Computed values

r2SCAN meta-GGA run on BaGa2Sn6 (P4/mmm) finished: volume = 27 Å³/atom
r2SCAN+rVV10 run on Cs2Li2US4 (C2/m) finished: volume = 26 Å³/atom
r2SCAN meta-GGA run on ScZr5 (Amm2) finished: formation energy = 0.0 eV/atom
r2SCAN meta-GGA run on Fe4NiRh3 (I4/mmm) finished: log moment slope with log volume = 0.29, hydrostatic bulk modulus = 205 GPa
r2SCAN+U run on MnPtCr2O8 (Cmmm) finished: absorption of a small sphere in water (400 to 700 nm) = 6.2 μm²/μm³, absorption of a small sphere in water (700 to 1350 nm) = 9.1 μm²/μm³
r2SCAN+rVV10 run on FeTa4Te4 (Pbam) finished: electrons per atom (filled shells, Te 5p) = 4.3, band centre from the Fermi level (filled shells, Te 5p) = -3.06 eV
r2SCAN meta-GGA run on MgAg6Sn (P4/mmm) finished: reflectance (450 nm) = 65 %, reflectance (550 nm) = 77 %, reflectance (633 nm) = 78 %, reflectance (650 nm) = 79 %
r2SCAN with spin–orbit coupling run on Co2NiGe (I4/mmm) finished: orbital moments (spins along c, Co) = 0.065 μB, orbital moments (spins along c, Ni) = 0.021 μB, orbital moments (spins along a, Co) = 0.068 μB, orbital moments (spins along a, Ni) = 0.031 μB
r2SCAN meta-GGA run on Pd6CuSn (P4/mmm) finished: plasma frequency = 4.90 eV, rms Fermi velocity = 4.06 ×10⁵ m/s, resistivity times mean free path = 9.78 ×10⁻¹⁶ Ω m², lowest plasma frequency = 4.78 eV, highest plasma frequency = 5.13 eV, resistivity times mean free path along best axis = 8.61 ×10⁻¹⁶ Ω m²
r2SCAN meta-GGA run on MgCoSi2 (Cmcm) finished: interband ε2 (3 eV) = 18, interband ε2 (5 eV) = 11
r2SCAN+U run on La2CoO5 (P1) finished: electron effective mass = 1.50 m_e
r2SCAN meta-GGA run on Zr4Ru7Ge6 (Im-3m) finished: states at the Fermi level per eV per atom of its element (Zr 4d) = 0.15, states at the Fermi level per eV per atom of its element (Ru 4d) = 0.32, states at the Fermi level per eV per atom of its element (Ge 4s) = 0.001, states at the Fermi level per eV per atom of its element (Ge 4p) = 0.15